First-principles data

Formula  Symmetry  Case  Method  E_vac − E_CBM [eV]  measured
Na2UF6  P-3  (11-20) slab, outermost layer a half layer of F, subsurface a half layer of F and F, from the bulk band edges  r2SCAN+U  4.3  -
hexagonal BaTiO3  -  (10-12) slab, outermost layer 2 O, subsurface Ba3O3 (out of Ba4O4), Ti and O, from the bulk band edges  HSE06 hybrid DFT  2.4  BaTiO3 (P4mm): electron affinity 3.82 eV
tetragonal Mg2TiO4  -  (100) slab, outermost layer a half layer of O, subsurface Mg3TiO4, 2 O and 2 Ti, from the bulk band edges  HSE06 hybrid DFT  2.8  -
Ca4HfN4  P-1  (2-21) surface, ending in CaN (out of Ca4HfN4) over Ca3HfN3 (out of Ca4HfN4) and Ca4HfN4, from the bulk band edges  HSE06 hybrid DFT  1.2  -
C10H12Br4N2Pb  C2/m  (111) surface, ending in Br over Br and 2 H, from the bulk band edges  HSE06 hybrid DFT  4.9  -
pyrochlore Y2Ru2O7  -  (100) slab, outermost layer a half layer of Y2Ru2, subsurface O, from the bulk band edges  HSE06 hybrid DFT  2.9  -
KCuNpS3  Cmcm  (001) surface, ending in KCuS over S, from the bulk band edges  r2SCAN meta-GGA  3.6  -
Mg6SnO8  Fm-3m  (100) surface, ending in Mg2SnO4 over O, from the bulk band edges  HSE06 hybrid DFT  0.9  -
alpha-YSF  P4/nmm  (101) surface, ending in S over F, from the bulk band edges  HSE06 hybrid DFT  4.5  -
ordered Sc0.125Al0.875N  Cm  (001) slab, outermost layer ScAlN2, subsurface Al2N2, from the bulk band edges  HSE06 hybrid DFT  -0.3  -
Ba2Ga2SiO7  P21  (100) surface, ending in half a plane of Ba over O, from the bulk band edges  HSE06 hybrid DFT  -1.5  -
Cu2C5NH4SCl  Pc  (010) slab, outermost layer Cl, subsurface Cu and Cu, from the bulk band edges  HSE06 hybrid DFT  3.4  -